r2SCAN+rVV10 gives aniline adsorbed on bare Pt(111) (coverage 0.94 per nm², intact) a shortest bond from adsorbate C to surface Pt of 2.13 Å, a largest change in C-C bond length on adsorption of 0.097 Å and a largest change in C-N bond length on adsorption of -0.038 Å.